Computed values

Crystal  Symmetry  Case  Theory  WF [eV]
orthorhombic ZrPdSb  Pnma, orthorhombic  (013)-oriented surface  DFT-r2SCAN  3.99